Simulation summary

compound, symmetry, theory, remark, EFM − E_AFM for the lowest antiparallel configuration (RPA) [meV per magnetic atom]
tetragonal FeVSbO6, P42nm, derived from the RPA on the spins' coupling (on r²SCAN+U's orbitals), -, 23
Cu(C4H4N2)(NO3)2·2H2O, C2/c, derived from the RPA on the spins' coupling (on r²SCAN+U's orbitals), too small to rank the orders, 2
orthorhombic Mn3V2O8, -, derived from the RPA on the spins' coupling (on r²SCAN+U's orbitals), -, 23
monoclinic CuCdF4, P21/c, derived from the RPA on the spins' coupling (on r²SCAN+U's orbitals), too small to rank the orders, 0.1
monoclinic HfVO4, C2/m, derived from the RPA on the spins' coupling (on r²SCAN+U's orbitals), too small to rank the orders, 0.4
triclinic LiMn2(PO4)2·2H2O, P1, derived from the RPA on the spins' coupling (on r²SCAN+U's orbitals), -, 7.2
zircon-type PrCrO4, -, derived from the RPA on the spins' coupling (on r²SCAN+U's orbitals), -, 9
CaMn2SnO6, R3, derived from the RPA on the spins' coupling (on r²SCAN+U's orbitals), -, -6
LiCrSi2O6, C2/c, derived from the RPA on the spins' coupling (on r²SCAN+U's orbitals), too small to rank the orders, 2
monoclinic SrMoF6, C2/m, derived from the RPA on the spins' coupling (on r²SCAN+U's orbitals), too small to rank the orders, 0.2
trigonal Ga2VSe4, P-3m1, derived from the RPA on the spins' coupling (on r²SCAN+U's orbitals), -, 27
orthorhombic Ni3(AsO4)2, -, derived from the RPA on the spins' coupling (on r²SCAN+U's orbitals), too small to rank the orders, 3.4